First-principles data

According to MS0, a neutral Te vacancy in Hf3S2SeTe3 (P31m) (27-atom cell, from the pure elements) (remark: doubtful: it includes the strain energy of another functional's geometry) has a ΔE_f of 2.45 eV.

At the HSE06 level, the (010) surface of Rb2P2MnS6 (P21/c) (6.1 Å film) shows a VBM depth below vacuum of 5.06 eV.